low-density non-crystalline InGaZnO$_{4}$ (mass density 4.75 g/cm³), O atom (neighbours Ga at 1.79 Å (which has 4 O), Ga at 1.85 Å (4 O), In at 2.08 Å (6 O)), defect-free, melt-quenched sample 7, broadened by 1 eV, energy scale aligned to the experimental peak of ZnO by r²SCAN with half a core hole (remark: not checked against measurements; a learned potential made the glass) => peak cross-section of the O K-edge absorption (1st of 2 peaks) 1.11 Mb, peak cross-section of the O K-edge absorption (2nd of 2 peaks) 0.64 Mb